orthorhombic zinc silicon nitride (space group Pmc21, orthorhombic) by HSE (remark: without LO-TO splitting) -> top zone-centre optical mode 941 cm-1
Hf3SnO8 (space group P-1) by r²SCAN (remark: without LO-TO splitting) -> top zone-centre optical mode 783 cm-1